Q: What does GGA-PBEsol give for SnZnLa (space group Ima2)?
A: The first-shell Zn bond distance (max.) is 2.690 Å.